Computed values

With r2SCAN+rVV10, we obtain for Bi24IrTe23Se24 in Cm a density of 7.28 g/cm³, an energy above competing phases of 93 meV/atom, a cohesive energy of 2.90 eV/atom and a states at Fermi level of 0.15 per eV per atom. With hybrid DFT (HSE06), we obtain for Tl3BiTe in P21/m, #11 a computed band gap of 0.00 eV.